Simulation summary

| Compound | Case | Theory | Remark | Result |
|---|---|---|---|---|
| polar Pca2₁ Hf$_{0.5}$Zr$_{0.5}$O$_2$ containing Ca on 3.12% of cation sites together with compensating O-site vacancies on 1.56% of O sites | film orientation (111), biaxial strain 0%, one Zr$_{16}$Hf$_{15}$CaO$_{63}$ SQS, switching path: uniform, polar ↔ spacer layer swap | r2SCAN+rVV10 | not checked against measurements | switching barrier E$_b$ 54.9 meV per formula unit; energy difference between the reversed and initial states at fixed dopant positions 17.3 meV per formula unit; spontaneous polarization P$_s$ (half the switched charge along c) 49.6 μC cm⁻²; out-of-plane spontaneous polarisation 28.9 μC cm⁻² |
| La-doped wurtzite GaN with La on 8.33% of cation sites | (0001) film, +2% biaxial strain, one Ga$_{44}$La$_4$N$_{48}$ SQS, lowest-barrier unconstrained switching path found, 48 f.u. | r2SCAN | not checked against measurements | switching barrier E$_b$ 77.1 meV per formula unit |